Simulation summary

Crystal & Space group & Case & Functional & Heat of formation [eV/atom] \\
\hline
BaCs3F5 & #140 & - & r²SCAN & -3.15 \\
Hg2K4I3Br5 & #1 & - & r2SCAN+rVV10 & -1.27 \\
MgRhGe & P4/nmm & - & PBEsol & -0.56 \\
InCuRb2Cl6 & #9 & spin-unpolarized & HSEsol & -1.51 \\
Na3(CO3)F & I212121 & - & r²SCAN & -2.10 \\
LiCd2AlS4 & Pm & - & HSEsol & -1.04 \\
CoKO2 & #122 & - & r2SCAN+U & -1.39 \\
Zr15O2 & #147 & - & PBEsol & -0.67 \\
Al2BeS4 & #7 & - & r²SCAN & -1.24 \\
AlLiPo2 & #122 & - & HSEsol & -0.59 \\
ordered K0.5Na0.5O & #194 & - & HSE06 & -1.04 \\
Pd2InTe4 & C2/m & - & r2SCAN+rVV10 & -0.26 \\
BaAlGeH & P3m1 & - & HSE06 & -0.60 \\
PdCa2Ge3 & #191 & - & PBE & -0.68 \\
TaI3Br2 & Pmmn & - & r2SCAN+D4 & -0.71 \\
rosiaite-type strontium metaantimonate & - & - & r2SCAN+rVV10 & -2.14 \\